crystal  symmetry  functional  remark  result  lab value
Al3GaO4  P1  r2SCAN  -  calculated Eg 2.82 eV  -
Ti-Ni-Pd compound Ti2NiPd2  Cm, monoclinic  PET-OMat-S (machine-learned potential)  -  enthalpy of formation -0.49 eV/atom  -
Ta-Nb-W-Mo compound Ta2NbWMo2  Cmmm, orthorhombic  rev-vdW-DF2  -  average DOS within approximately ±0.2 eV of the Fermi level 0.645 states/eV per atom  -
Ca-Mg-Au compound Ca2Mg3Au  R-3m, rhombohedral  SevenNet-l3i5 (machine-learned potential)  -  K0 37 GPa  -
ordered Ba0.5Ca0.5Ag2S2  C2/m, monoclinic  optB88-vdW  -  enthalpy of formation -1.01 eV/atom  -
FH4K5  Immm, orthorhombic  PBEsol  -  polycrystalline shear wave velocity 2.679 km/s; Debye temperature ΘD from the average sound velocity 318.9 K  -
ordered NaLiCdSe1.5S0.5  C2, monoclinic  r2SCAN  -  calculated Eg 1.62 eV  -
ordered Sn0.5Ge0.5S0.25Se0.5Te0.25  Pmm2, orthorhombic  PBEsol  -  lowest optical phonon frequency at Γ (imaginary shown as negative) -130.1 cm^-1  -
Al3PSb2  P3m1, trigonal  PET-OMat-S+D3(BJ) (machine-learned potential)  -  lowest optical phonon frequency at Γ (imaginary shown as negative) 32.44 cm^-1  -
Al3AsNP  P3m1, trigonal  PBEsol  -  average volume per atom 17.6 A^3/atom  -
MgZn4SeTe4  Imm2  r2SCAN  -  CBM effective mass 0.14 m₀  -
defect chalcopyrite manganese thiogallate  -  M05-2X  -  magnetic moment 0.71 Bohr magnetons per atom  -
copper(II) sulfate (CuSO4)  I-4, tetragonal  r2SCAN  -  maximum atom-resolved spin moment 0.718 Bohr magnetons  CuSO4 (CuSO4 type, Pnma): ordered moment 0.8 μB (for Cu, neutron diffraction)
As2Ga2InN  Imm2, orthorhombic  r2SCAN  -  average volume per atom 19.9 A^3/atom  -
BrLiO2Sr2  R-3m, rhombohedral  r2SCAN+D4  doubtful: it includes the strain energy of another functional's geometry  enthalpy of formation -2.58 eV/atom  -
CrP4  Immm  PET-OMat-S (machine-learned potential)  -  Γ-point frequency of the computational cell's topmost phonon branch 411.4 cm^-1  -